First-principles data

Q: What does DFT (r2SCAN) give for GaZnCa (P-6m2)?
A: The formation energy is -0.47 eV/atom.

Q: What does DFT (r2SCAN) give for Zn2Au2Sr (I4/mmm)?
A: The formation energy is -0.56 eV/atom.

Task: estimate the DFT (r2SCAN) result for ZrHfP (Pnma).
Answer: formation energy -1.14 eV/atom

Task: estimate the DFT (r2SCAN) result for RhMo3Nb6 (P21/m).
Answer: formation energy -0.18 eV/atom

Task: estimate the DFT (r2SCAN) result for SnF3 (P42/mcm).
Answer: formation energy -2.58 eV/atom

Q: What does DFT (r2SCAN) give for Rb2BO3H (Pnma)?
A: The formation energy is -2.00 eV/atom.

Q: What does r²SCAN+rVV10 give for Ag2Te2S5 (Ima2)?
A: The formation energy is 0.00 eV/atom.

Task: estimate the r²SCAN+U result for CrIn2BiO6 (R3).
Answer: formation energy -1.81 eV/atom

Task: estimate the r²SCAN+rVV10 result for CuYLa2Te5 (Cmc21).
Answer: formation energy -1.53 eV/atom

Q: What does DFT (r2SCAN) give for GaAl14Ge (Amm2)?
A: The formation energy is 0.07 eV/atom.

Q: What does r²SCAN+rVV10 give for Y5Sb4 (P63/mcm)?
A: The formation energy is -1.16 eV/atom.

Q: What does r²SCAN+rVV10 give for C12H12Br4O2 (C2/c)?
A: The formation energy is -0.12 eV/atom.

Task: estimate the DFT (r2SCAN) result for GaCo2Sr (P63/mmc).
Answer: formation energy -0.14 eV/atom

Task: estimate the DFT (r2SCAN) result for Ir2La2Ge2C (C2/m).
Answer: formation energy -0.80 eV/atom

Q: What does DFT (r2SCAN) give for Sn2Cu4Hf3 (P-62m)?
A: The formation energy is -0.21 eV/atom.

Q: What does r²SCAN+rVV10 give for C13H12O2S2 (P-1)?
A: The formation energy is -0.07 eV/atom.